formula; space group; case; method; remark; result
In3Sc4Mg; No. 51; neutral indium antisite on the scandium site (site 2 of 2), calculated in a cell of 32 atoms; DFT-r2SCAN; -; "mean outward relaxation of the nearest neighbours around the defect -0.012 Å; greatest distance moved by any host atom 0.246 Å"
Ga3NPSb; No. 156; -; DFT (LDA); -; D(E) averaged from about 0.2 eV below to about 0.2 eV above E_F 0.171 states/eV per atom
Pd9VTa2; No. 123; neutral palladium antisite on the tantalum site, 24-atom cell, chemical potentials of the pure elements; SevenNet-l3i5 (machine-learned potential); not the ground state; E_f 0.84 eV
ordered In0.75Al0.25As0.25Sb0.75; No. 156; sulfur atom occupying an arsenic lattice site, 1 out of 4; rev-vdW-DF2; doubtful: it includes the strain energy of another functional's geometry; substitution energy E_sub -0.30 eV
ordered CsK0.5Rb0.5HgTe; No. 93; -; MACE-MPA-0 (machine-learned potential); -; cell volume per atom 42.4 Å³ per atom
HP2-SiS2; -; rhodium atom occupying a silicon lattice site (site 3 of 3), 1 out of 12; DFT-PBEsol; -; theoretical electronic gap between occupied and empty levels 0.265 eV
IrTi2Ge2(100) surface; No. 128; 12.8 Å slab; HSE03; -; theoretical band-gap energy 0.00 eV
In5MnCa; No. 123; -; PBEsol+DMFT; -; "largest long-lived d-shell local moment in the paramagnetic state 3.241 μ_B; largest instantaneous d-electron local moment 3.436 μ_B"